Computed values

r2SCAN gives Pr₂CdO₂ in I4/mmm a shear modulus of 27 GPa and a Young's modulus of 71 GPa. r2SCAN gives SrFeSbO₅ in Pbam a shear modulus of 59 GPa and a Young's modulus of 153 GPa. r2SCAN+rVV10 gives Ba₂CuGeSi₂ in Fmmm a shear modulus of 44 GPa and a Young's modulus of 105 GPa. r2SCAN predicts that fcc nickel has a shear modulus of 110 GPa and a Young's modulus of 283 GPa. When it is measured, the shear modulus is 80 GPa and the Young's modulus is 210 GPa (298 K). r2SCAN gives chalcopyrite copper aluminum sulfide a shear modulus of 38 GPa and a Young's modulus of 100 GPa. r2SCAN predicts that orthorhombic Cu₈GeS₆ has a shear modulus of 24 GPa and a Young's modulus of 65 GPa. r2SCAN gives Tc₈Co in I4/mmm a shear modulus of 136 GPa and a Young's modulus of 354 GPa. r2SCAN predicts that europium dibromide in Fm3̄m has a shear modulus of 12 GPa and a Young's modulus of 31 GPa. r2SCAN+U gives Na₄Cu₃FeO₈ in P1̄ a shear modulus of 53 GPa and a Young's modulus of 132 GPa. r2SCAN+U gives MgFeSn2O6 in P1 a shear modulus of 66 GPa and a Young's modulus of 174 GPa. r2SCAN+U gives Sr3ScCrO6 in R-3c a shear modulus of 74 GPa and a Young's modulus of 185 GPa. r2SCAN predicts that Sc₂Co in I4/mcm has a shear modulus of 12 GPa and a Young's modulus of 35 GPa. r2SCAN gives DyPaO₄ in P4/mmm a shear modulus of 94 GPa and a Young's modulus of 246 GPa. r2SCAN+rVV10 predicts that silver gallium telluride in Ibam has a shear modulus of 16 GPa and a Young's modulus of 41 GPa. r2SCAN gives Zr₅Bi in R32 a shear modulus of 44 GPa and a Young's modulus of 114 GPa. r2SCAN+U gives Ba₂Cu₂O₅ in Pna2₁ a shear modulus of 19 GPa and a Young's modulus of 49 GPa. r2SCAN+rVV10 predicts that InAlSb₂ in P4̄m2 has a shear modulus of 27 GPa and a Young's modulus of 68 GPa. r2SCAN gives Bi₃Te₂Se in P3̄m1 a shear modulus of 14 GPa and a Young's modulus of 35 GPa. r2SCAN+rVV10 gives thortveitite-type calcium pyroarsenate in C2/m a shear modulus of 38 GPa and a Young's modulus of 101 GPa. r2SCAN predicts that NiIrB in P2₁/m has a shear modulus of 95 GPa and a Young's modulus of 254 GPa. r2SCAN predicts that Ca₃GdTe₄ in Pmmm has a shear modulus of 28 GPa and a Young's modulus of 69 GPa. r2SCAN predicts that Lu2CoGa8 in P4/mmm has a shear modulus of 55 GPa and a Young's modulus of 137 GPa. r2SCAN gives Ti4VGe3 in I4/mcm a shear modulus of 87 GPa and a Young's modulus of 217 GPa. r2SCAN+rVV10 gives CaGd₂Te₄ in C2/m a shear modulus of 21 GPa and a Young's modulus of 51 GPa. r2SCAN predicts that Zr3TiN4 in Pm-3m has a shear modulus of 166 GPa and a Young's modulus of 410 GPa. r2SCAN+rVV10 gives K₂PdS₂ in Immm a shear modulus of 22 GPa and a Young's modulus of 55 GPa. r2SCAN gives NiCr₂S₄ in C2/m a shear modulus of 55 GPa and a Young's modulus of 134 GPa. r2SCAN+rVV10 predicts that NaAsS₂ in P2₁/c has a shear modulus of 11 GPa and a Young's modulus of 29 GPa. r2SCAN gives LaCoGe₂ in Cmcm a shear modulus of 54 GPa and a Young's modulus of 136 GPa. r2SCAN+rVV10 gives Tm₁₃In₂ in P1̄ a shear modulus of 25 GPa and a Young's modulus of 65 GPa. r2SCAN predicts that Sr5V3O13 in P63/m has a shear modulus of 32 GPa and a Young's modulus of 84 GPa. r2SCAN+rVV10 predicts that SrCaZn in P4/nmm has a shear modulus of 15 GPa and a Young's modulus of 36 GPa.